First-principles data

r²SCAN predicts that V8NiPd (space group Cmmm) has an average distance from Ni to its 14 nearest neighbors of 2.764 Å.
r²SCAN predicts that intermetallic Mg3Hf3Ni5Pd (space group #35) has an average distance from Ni to its 14 nearest neighbors of 2.906 Å.